DFT results

Cu3AgTiTe4 (space group #23) | DFT-HSE06 | calculated smallest direct gap 1.841 eV